orthorhombic C1 N2 Si1 (Pmn2₁) was studied in AM05 (remark: doubtful: it includes the strain energy of another functional's geometry), where its energy of mixing from CN and SiN in the Pnnm structure equals 256.6 meV/atom. Within RPA@r²SCAN, monoclinic C1 N4 Si3 (Pm) is found to have an energy of mixing from CN and SiN in the Pnnm structure of 183.5 meV/atom.